* Mn6FeZnN2 (space group P4/mmm), (001) surface: r2SCAN (remark: on the MnZn side of (001), next to Mn and Zn) r2SCAN energy of H2 fragments coadsorbed on neighboring sites 0.09 eV